Simulation summary

trigonal Zr₃SSeTe₄ (P3m1, trigonal), biaxial ε_∥ = +2%, (0001) plane by DFT (LDA) → volume 26.8 Å³ per atom
LaRu$_2$SiAs (I4mm), +1% equibiaxial strain in (001), other strain components zero by optB88-vdW → theoretical band gap 0.00 eV
CdHg$_4$Zn$_3$Te$_8$ (P3m1) by DFT (LDA) → theoretical band gap 0.00 eV
Na$_2$SrSnBr$_6$ (R3) by vdW-DF → mean electron effective mass 1.47 electron masses
FeB-type titanium monosilicide, +0.8% biaxial strain parallel to (100) by DFT-HSE06 → lowest optical phonon at the zone centre (negative if imaginary) 175.4 cm⁻¹
Pt$_5$Cd (C2/m) by DFT-r2SCAN → volume 15.8 Å³ per atom
Cd4Hg2STe5 (P3m1), +2% biaxial strain in the (0001) plane, other dimensions held by M08-HX → theoretical band gap 2.52 eV
HgZn$_3$SeTe$_3$ (Pmm2) by DFT (LDA) → formation energy -0.39 eV per atom